First-principles data

Task: estimate the HSE result for the (11-20) face of wurtzite BP (BP-terminated, with BP beneath, from the bulk band edges).
Answer: ionization potential (IP) 5.28 eV